Within Boltzmann equation in r2SCAN, BaMn2P2 (space group I4/mmm) is found to have a Wigner coherence term as a fraction of the total lattice thermal conductivity at room temperature (r2SCAN, Boltzmann transport) of 1.12 % and a mean phonon Γ/ω (r2SCAN, 300 K) of 1.0 %.
Within Boltzmann equation in r2SCAN+rVV10, Cu<sub>3</sub>SSe<sub>2</sub>TaTe (space group Cm, monoclinic) is found to have a Wigner coherence term as a fraction of the total lattice thermal conductivity at room temperature (r2SCAN, Boltzmann transport) of 1.04 %, a κ<sub>L</sub> anisotropy (max/min) at room temperature from the r²SCAN phonon BTE of 1.13, a 300 K lattice thermal conductivity (LTC) in the lowest-κ direction from r2SCAN Boltzmann transport calculations of 4.77 W/mK, a mean relative spectral width of the phonon modes at room temperature from Boltzmann transport theory at the r²SCAN level of 1.77 % and an average lattice thermal conductivity at room temperature (r2SCAN+rVV10) of 5.11 W/mK.
Within Boltzmann equation in r2SCAN, Ac<sub>6</sub>IrO<sub>12</sub> (space group R-3, rhombohedral) is found to have a Wigner coherence term as a fraction of the total lattice thermal conductivity at room temperature (r2SCAN, Boltzmann transport) of 9.00 % and a mean relative spectral width of the phonon modes at room temperature from Boltzmann transport theory at the r²SCAN level of 2.23 %.
Within Boltzmann equation in r2SCAN, La<sub>2</sub>O<sub>5</sub>Sr<sub>2</sub> (space group Cmce, orthorhombic) is found to have a Wigner coherence term as a fraction of the total lattice thermal conductivity at room temperature (r2SCAN, Boltzmann transport) of 25.07 %, a κ<sub>L</sub> anisotropy (max/min) at room temperature from the r²SCAN phonon BTE of 1.22, a 300 K lattice thermal conductivity (LTC) in the lowest-κ direction from r2SCAN Boltzmann transport calculations of 1.88 W/mK, a mean relative spectral width of the phonon modes at room temperature from Boltzmann transport theory at the r²SCAN level of 4.71 % and an avg. lattice thermal conductivity (LTC) at room temperature with the r2SCAN meta-GGA of 2.15 W/mK.